Simulation summary

Crystal & Space group & Case & Theory & Remark & Result \\
\hline
Cu$_{10}$HfSr & P6/mmm, No. 191 & -0.75% biaxial strain in the (10-10) plane & SevenNet-l3i5 (machine-learned potential) & - & strain energy per atom 0.800 meV/atom; ⟨σ$_∥$⟩ (tension positive) -1.199 GPa \\
ordered GaP$_{0.5}$As$_{0.5}$ & Cm, No. 8 & +3% uniaxial strain along [100] & WC & - & strain energy per atom 6.981 meV/atom; uniaxial stress σ (positive in tension) 3.402 GPa \\
SnPbSe$_2$ & R$\bar{3}$m, No. 166 & +3.6% uniaxial strain along [11-20], other dimensions held & r2SCAN & - & strain energy per atom 9.748 meV/atom; uniaxial stress σ (positive in tension) 2.947 GPa \\
W$_3$NbS$_8$ & - & two-dimensional (2D) nanosheet, +2.4% uniaxial strain along a shortest lattice vector, other dimensions held & PET-MAD-S 1.6 (machine-learned potential) & - & strain energy per atom 7.389 meV/atom; σ$_{2D}$ (uniaxial, tensile positive) 3.060 N/m \\
InAlNSb & R3m & -0.75% uniaxial strain along [1-100] & PBE & doubtful & strain energy per atom 0.028 meV/atom \\
corundum-type Ta$_2$Mg$_4$O$_9$ & P$\bar{3}$c1, No. 165 & +3% biaxial strain in the (11-20) plane, other dimensions held & PET-OMat-S (machine-learned potential) & - & strain energy per atom 19.47 meV/atom; ⟨σ$_∥$⟩ (tension positive) 8.744 GPa \\
β-platinum diiodide & - & +4.5% shear strain between [100] and [010] & rev-vdW-DF2 & - & strain energy per atom 3.724 meV/atom; τ 0.829 GPa \\
SrCaTi2O6 & I-42m & -3.6% biaxial strain in the (001) plane, other dimensions held & MACE-MPA-0 (machine-learned potential) & - & strain energy per atom 39.54 meV/atom; ⟨σ$_∥$⟩ (tension positive) -16.11 GPa \\
HfTiN2 & C2/m & +0.8% biaxial strain in the (001) plane & MACE-MPA-0 (machine-learned potential) & - & strain energy per atom 2.054 meV/atom; ⟨σ$_∥$⟩ (tension positive) 3.768 GPa \\
PdAu4Cu3Sn4 & C2/m & +1.6% uniaxial strain along [010], other dimensions held & PET-OMAD-S (machine-learned potential) & - & strain energy per atom 2.295 meV/atom; uniaxial stress σ (positive in tension) 2.534 GPa \\
Si$_3$H & - & two-dimensional (2D) nanosheet, +1% biaxial strain in its plane & PET-MAD-S 1.6 (machine-learned potential) & - & strain energy per atom 1.947 meV/atom; mean in-plane stress (σ$_{xx}$ + σ$_{yy}$)/2 (negative in compression) 1.915 N/m \\
ordered Ge$_{0.5}$Si$_2$Sn$_{0.5}$C$_2$ & Imm2, No. 44 & +1.5% biaxial strain in the (001) plane & PET-OMat-S (machine-learned potential) & - & strain energy per atom 4.126 meV/atom; ⟨σ$_∥$⟩ (tension positive) 3.275 GPa \\
MoW$_6$N$_7$ & Cm, No. 8 & -0.5% uniaxial strain along [010] & SevenNet-l3i5 (machine-learned potential) & - & strain energy per atom 0.252 meV/atom; uniaxial stress σ (positive in tension) -1.584 GPa \\
ordered AlAs$_{0.5}$Sb$_{0.5}$ & R3m, No. 160 & -4.5% uniaxial strain along [0001], other dimensions held & MACE-MPA-0 (machine-learned potential) & - & strain energy per atom 20.58 meV/atom; uniaxial stress σ (positive in tension) -5.777 GPa \\
TiBr3 & - & sheet, +0.75% biaxial strain in its plane & PET-OMat-S+D3(BJ) (machine-learned potential) & - & strain energy per atom 0.473 meV/atom; mean in-plane stress (σ$_{xx}$ + σ$_{yy}$)/2 (negative in compression) 0.230 N/m \\
In$_6$P$_5$As & Cm, No. 8 & -2% uniaxial strain along [001] & GFN1-xTB (tight binding) & - & strain energy per atom 2.184 meV/atom; uniaxial stress σ (positive in tension) -1.306 GPa \\